DFT results

Ba<sub>4</sub>O<sub>8</sub>TeV<sub>2</sub> [C2/m, monoclinic], element: O
functional: r²SCAN, with a core hole
mean O 1s core-level binding energy from core-hole calculations: 529.95 eV
range of O 1s core-level binding energies across sites: 0.28 eV